{"formula": "Nb4MoSb4", "sg": "I4/m", "xc": "r²SCAN", "incompressibility [GPa]": 93}